Simulation summary

[DFT-PBEsol] orthorhombic ScGa2YN4 (Pmm2): εs = 13
[rev-vdW-DF2] rhombohedral Sb3Se4 (R-3m), -1.2% uniaxial strain along [11-20]: density of states N(E) averaged over approximately EF ± 0.2 eV = 0.446 states/eV per atom, strain-induced change in total energy = -0.079 meV atom⁻¹, applied uniaxial stress (σ > 0 for tension) = 0.070 GPa
[PET-OMat-S (machine-learned potential)] tetragonal Pb4ZnSe2Te3 (I4mm): V/N = 32 A^3/atom
[DFT-PBEsol] K3AlF6 (I4/m), on the lattice of Rb3AlF6: me* = 0.56 m0